Computed values

* gas-phase reaction HfI4 + Si(OH)(CH3)(OSiH3)2 → Hf(OSi(CH3)(OSiH3)2)I3 + HI, second reactant: a molecular model of a silanol beside a methyl; surface modeled: a low-k organosilicate: transition-state theory with Eckart tunneling on PW6B95-D3(BJ)//ωB97X-D3(BJ) (remark: not checked against measurements; another of the model's groups binds in the highest saddle, which may lie too low; overstated, as the saddle lies below the reactants) log10 of the high-pressure-limit rate constant (cm³ molecule⁻¹ s⁻¹) at 100 °C -13.4, log10 of the high-pressure-limit rate constant (cm³ molecule⁻¹ s⁻¹) at 200 °C -14.2, log10 of the high-pressure-limit rate constant (cm³ molecule⁻¹ s⁻¹) at 300 °C -14.6, log10 of the high-pressure-limit rate constant (cm³ molecule⁻¹ s⁻¹) at 400 °C -14.9
* low-cristobalite SiO₂(101) (single-silanol coverage: 4.9 nm⁻²), band of the O-H stretch of hydrogen-bonded OH2 bonded to Y (one mode per cell) at the reacting site before the step Y-O-H* + HfCl4 → Y-O-HfCl3* + HCl (earlier: YCp3 binds at O-H and loses Cp as CpH, then H2O replaces the grafted group's Cp with OH, releasing CpH (twice)), supercell cross-section 1.6 nm²: r2SCAN+rVV10 (remark: one OH had gained or lost an atom beforehand, which the equation doesn't show; noisy force constants) longitudinal interatomic force constant (Cartesian IFC) of the bond 36.8 eV/Å²
* Cl-terminated Si(111) with one Cl per top-layer Si atom, etch step (*Si)2SiCl2 + H(g) → (*Si)SiHCl2 + *Si• (H• breaking the Si-Si back bond; once the site has reacted with 1 Cl2), 1.15 nm^2 surface supercell: HSE06-D3(BJ)//r2SCAN+rVV10 (remark: this method missed its lab check on barriers; an adsorbed atom starts beneath the surface; includes the strain of a crowded layer; semilocal DFT tends to lower or remove radicals' barriers; the path was followed in a higher electronic state) activation barrier relative to the adsorbed state 0.20 eV, energy of the transition state relative to the isolated reactants 0.17 eV, max_(i<j) (E_j − E_i) along the reaction path 0.20 eV
* reaction Mo((CH3)3CN)Cl2* → Mo((CH3)3CN)Cl* + Cl* on Mo(110): rev-vdW-DF2 (remark: this method missed its lab check; a bond is so stretched that an adsorbate may be little more than its pieces; no saddle, as the path falls straight to the products; the top lies below the separated reactants or products) energy of the highest point on the proposed path relative to the adsorbed reactant -0.08 eV
* Ta [Im3̄m], argon replacing tantalum at the pure edge (1/2)⟨111⟩ dislocation, 1/2⟨111⟩(110) slip system, dislocation line along ⟨112⟩, one defect every 8.0 Å along the dislocation: PBEsol distance between Ar and its closest neighboring atom at the core 2.68 Å, Löwdin Q(Ar), core site 0.38 e, distance of the lowest-energy site from the dislocation core centre 2.0 Å, excess Voronoi volume of its most stable site in the clean dislocation core 11.5 %
* cubic GaP, antimony substitutional on gallium, charge 0, atom: Ga with 4 P at 2.36 to 2.39 Å, 4.1 Å from the defect: PBEsol ΔSCF on r2SCAN geometries (remark: such values missed their lab check, which had only other elements; one k-point can split like atoms by about 0.3 eV) ΔE_B(Ga 2p) relative to the perfect crystal 0.10 eV
* amorphous In-Ga oxide (In:Ga = 1:5), H atom (neighbours Ga at 1.52 Å (which has 3 O); nearest O at 2.16 and 2.41 Å) at interstitial H (charge -1; as H on metal; nearest metals Ga at 1.5 Å, Ga at 2.2 Å, Ga at 2.6 Å, Ga at 3.2 Å and Ga at 3.3 Å): HSE06 on r2SCAN geometries (remark: such values missed their lab check, which had only other elements; a learned potential made the glass; usually not the lowest form at this charge) ²H quadrupole coupling constant C_Q 0.080 MHz, η_Q 0.26
* cubic BAs [F-43m], Bi on B's site, net spin 0 μB at charge +2 and 1 μB at charge +1: DD-r2SCAN (remark: such values missed their lab check) FWHM at 0 K of the luminescence from electron capture by a centre of charge +2 0.13 eV, emission bandwidth at 0 K for hole capture by a center of charge +1 0.13 eV
* In_1 on Cu(110): r2SCAN+rVV10 nearest-neighbour distance to Cu at the saddle point for the most facile hop 2.53 Å, perpendicular height at the transition state for the most favourable hop, referenced to the clean surface's highest atom 1.58 Å, Bader charge at the saddle point of the lowest-barrier hop 0.33 e, Hirshfeld spin moment (absolute value) of the diffusing adatom at the top of the lowest hopping barrier 0.00 μ_B
* amorphous In-Ga mixed oxide with a molar In-to-Ga ratio of 1:2, 108 O atoms, melt-quench model no. 5, without defects: r2SCAN (remark: not checked against measurements; a learned potential made the glass) mean initial-state 1s binding energy of the 24 O atoms bound to 3 Ga minus that of all O atoms 0.09 eV, mean initial-state 1s binding energy of the 3 O atoms bound to 4 Ga minus that of all O atoms 0.44 eV, initial-state O 1s core-electron binding energy (CEBE) relative to the mean of all O atoms, averaged across the 17 with bonds to 2 In and 1 Ga -0.15 eV, initial-state O 1s core-electron binding energy (CEBE) relative to the mean of all O atoms, averaged across the 11 with bonds to 2 In and 2 Ga 0.16 eV, initial-state O 1s core-electron binding energy (CEBE) relative to the mean of all O atoms, averaged across the 7 with bonds to 3 In and 1 Ga 0.01 eV, initial-state O 1s core-electron binding energy (CEBE) relative to the mean of all O atoms, averaged across the 39 with bonds to 1 In and 2 Ga -0.05 eV
* the reaction SiH3Cl* → SiH3* + Cl* on Si-terminated tetragonal MoSi2(112) precovered with 1.8 C6H6 per nm², 1.65 nm² cell: optB88-vdW//rev-vdW-DF2 (remark: the same calculation in rev-vdW-DF2 missed its lab check on clean surfaces' barriers; the clean surface's cell may differ in width) E_TS(covered) − E_TS(clean), both relative to the gas phase 0.15 eV
* reaction Ni(tmeda)* → Ni* + tmeda* on Ni/Si-terminated NiSi(010) (axes b < a < c), tmeda: tetramethylethylenediamine: rev-vdW-DF2 (remark: this method missed its lab check) activation energy from the adsorbed reactant 0.67 eV
* clean InP(110) surface, C atom (in C6H18N3Ti; bonded to 3 H and N; one of 6 alike) of the adsorbed product of the step Ti(NMe2)4 → Ti(NMe2)3* + NMe2*, at a coverage of 0.68/nm²: r2SCAN ΔSCF on r2SCAN+rVV10 geometries (remark: its lab check passed, but had no case like this; the product may have lower forms) C 1s core-level binding energy (CLBE, from the surface's pre-adsorption vacuum level, aligned to one measured peak) 290.72 eV
* S on N's site with added H near the interface of SiO2 on the polar faces of GaN, 3.9 Å into the GaN from interface 1, the Ga face, (0001), of GaN against SiO2: HISS (remark: one site in one model; not checked against measurements) E_bind of H (isolated-atom reference, positive = stable against loss of the atom), same charge +1 with and without the atom -0.54 eV, H binding energy E_b (free-atom reference, E_F at the GaN VBM, positive = bound) 3.24 eV, binding energy with respect to free atomic hydrogen for a mid-gap Fermi level in GaN (positive means favourable) 1.22 eV, binding energy with respect to free atomic hydrogen for a Fermi level at the GaN conduction-band edge (positive means favourable) 0.82 eV
* atomic N adsorbed on Ru(0001) precovered with 1.3 dmpd per nm², 1.59 nm² cell, dmpd: 2,4-dimethylpentadienyl: rev-vdW-DF2 net charge of the adsorbed species by Bader analysis -0.89 e, adsorption-induced work function change 0.03 eV, highest harmonic wavenumber of the adsorbate 540 cm^-1
* hydroxylated m-HfO₂(1̄11) (terminal OH: 2.3 per nm², bridging OH: 2.3 per nm²), ordered monolayer of the silanetriol C18H40O3Si (O-H* + R-Si(OH)3 → O-Si(OH)2R* + H2O, R = octadecyl): optB88-vdW on rev-vdW-DF2 geometries (remark: not checked against measurements; the silanes aren't cross-linked; a small difference, which magnifies errors; at one density or more, protons moved, so the layer isn't quite the equation's product; at one density or more, includes a rearrangement of the surface) grafting energy per additional molecule between grafting densities of 2.29 and 4.58 nm⁻² (negative = favourable) -2.5 eV
* SiO₂ on Si₀.₅Ge₀.₅(001) pseudomorphic to Si, Si atom (bonded to 4 O at 1.53 to 1.69 Å; 1.5 Å from the defect's centre; 4.0 Å into the amorphous SiO2 from the interface) at an O dangling bond (backed by one Si) (charge -1; 5.5 Å into the amorphous SiO2 from the interface) in a stack: HSE06 ΔSCF (remark: atoms' shifts narrowly missed their lab check; one small model of the interface; the alloy is an ordered stand-in; the frozen core made Si's shifts 12% too large in test molecules; includes this model's interface dipole) Si 2p core-level shift relative to the mean binding energy inside defect-free Si₀.₅Ge₀.₅ 1.06 eV
* freestanding (110)-oriented rutile GeO₂ (P42/mnm) film 4 cation layers thick, 2×1 slab, both faces treated alike, 1 × (2 N substituting 3 O) per face, per 36 Å² cell: r2SCAN+rVV10 (remark: not checked against measurements) surface energy γ (mean of both faces, relative to the crystal and free NH3 and H2O at 0 K) 2.96 J/m2, relative energy with respect to bulk rutile (P42/mnm) and isolated NH₃ and H₂O molecules at 0 K 825.5 meV per cation, E_sub per 2 N replacing 3 O (bare film reference, NH₃ source, H₂O by-product, negative if favorable) 3.424 eV, magnitude of the vacuum-level offset between the two faces 0.01 eV, ionization energy shift with respect to the bare film (referenced to the bulk band edge, average of both faces) -0.37 eV
* a-InGaZnO₄ model prepared by cooling at 270 K/ps, Ga atom (bonded to 4 O; to 5 O without the defect; 2.96 Å from the defect) at an O vacancy with one H 3.6 Å away (charge -1; as H on metal; the missing O was bonded to 2 In and 1 Ga; the metals nearest to the vacant site are Zn at 1.5 Å, In at 1.9 Å, Zn at 2.1 Å, Zn at 2.6 Å and Ga at 3.0 Å): r2SCAN (remark: not checked against measurements; a learned potential made the glass; metals trap two of the electrons, and in HSE06 such forms are almost never as stable as charge +1; includes a lasting rearrangement of the glass; without the cell's charged background, about 0.2 eV higher per unit of positive charge; with the core hole its sign may differ) initial-state Ga 1s core-level shift (CLS) from the mean Ga binding energy in the defect-free film -0.14 eV, initial-state Ga 1s core-level shift (CLS) from the same atom's binding energy in the pristine structure 0.20 eV
* bcc W Σ5 (310)[001] symmetrical tilt grain boundary containing H, interstitial, 6.3 solute atoms/nm²: PBEsol + Landauer transport (remark: the same calculation in r2SCAN missed its lab check on pure metals' clean boundaries; the functionals differ widely on the added resistance; may not be converged) solute-induced increase in specific grain boundary resistance 0.1 fΩ m², specific resistance 1.13 fΩ m², mean reflection coefficient for electrons 51.8 %, area-normalised Landauer conductance, G/A 0.4584 ×10¹⁵ S/m²
* monoclinic P21/c Hf₀.₅Zr₀.₅O₂ co-doped with Mg (6.25%) and W (6.25%) on the cation sublattice, fully relaxed, single Hf₁₄Zr₁₄Mg₂W₂O₆₄ SQS: r2SCAN (remark: not checked against measurements) ⟨ε_∞⟩ 4.77
* aqueous [Sr(C6H6O7)(H2O)6], dodecahedral, singlet, ligand bound by 2 carboxyl O, protonated at alcohol O and carboxyl O; ligand, in any protonation state: citrate: B3LYP-D4/C-PCM with no outer waters Sr–O(carboxy) bond length, shortest 2.521 Å, maximum bond length d(Sr–O) to the ligand's carboxyl oxygen 2.620 Å, d_min(Sr–OH2) 2.606 Å, longest Sr–O(H2O) bond 2.671 Å
* gas-phase dissociation Si(NEtMe)(OMe)2 → Si(OMe)2 + NEtMe: CCSD(T)//ωB97X-D3(BJ) (remark: not checked against measurements) dissociation energy at 0 K 1.94 eV
* amorphous Ga-Zn oxide (Ga:Zn = 1:2), O atom (bonded to 1 Ga and 3 Zn; 2.90 Å from the defect) at interstitial H (charge -1; as H on metal; nearest metals Ga at 1.6 Å, Zn at 1.7 Å, Zn at 2.8 Å, Ga at 3.1 Å and Zn at 3.4 Å): HSE06 on r2SCAN geometries (remark: such values missed their lab check; a learned potential made the glass; usually not the lowest form at this charge; includes a lasting rearrangement of the glass) nuclear quadrupole coupling constant C_Q of ¹⁷O -2.50 MHz